Computed values

Al2 Ir1 Rh2 Zn1 [P-3m1] by DFT (r2SCAN) → total magnetic moment per atom 0.00 μB per atom